| Formula | Case | Functional | Remark | Vertical level for charge +1 → 0 above the VBM of orthorhombic HfO₂ [eV] | Franck-Condon relaxation energy in charge state 0 after the vertical transition from +1 [eV] | ΔQ (+1/0) [amu^½ Å] |
|---|---|---|---|---|---|---|
| interstitial O near the interface of orthorhombic HfO2(100) on amorphous SiO2 | 0.1 Å into the orthorhombic HfO2 from interface 1, bonded to 1 Hf + 1 O at charge +1, bonded to 1 Hf + 1 Si at charge -2 | HSE06 | one site in one model; this method missed its lab check; includes rebonding | 3.78 | 2.03 | 16.1 |